DFT results

Q: What does r²SCAN+rVV10 give for a surface O atom (bonded to Ga, and to Mo of the adsorbate; 0.3 Å above the adsorbate-free surface's top heavy atom) beside reacted MoO2Cl2 (split into ClMoO2 (on Ga and O) and Cl (on Zn)) on InGaZnO$_{4}$ (amorphous, bare surface) (adsorbed at an areal density of 0.86/nm²) (remark: one small patch, and a learned potential made the glass; other products may be lower)?
A: The bonded O–Ga distance is 1.90 Å and the bond length between surface O and adsorbate Mo is 1.78 Å.

Q: What does r²SCAN+rVV10 give for an O atom (in Cl3GaHHfO2; bonded to Ga and Hf) of the adsorbed product of the step Ga-O-H* + HfCl4 → Ga-O-HfCl3* + HCl (earlier: GaMe3 binds at O-H and loses Me as CH4, then H2O replaces the grafted group's Me with OH, releasing CH4 (twice)) on α-cristobalite SiO2(101) with 4.9 single silanols per nm² (coverage 0.61 per nm²) (remark: the product may have lower forms)?
A: The bonded O–Ga distance is 1.79 Å, the bonded O–Hf distance is 1.88 Å and the height h above the top non-H atom of the adsorbate-free slab is 1.5 Å.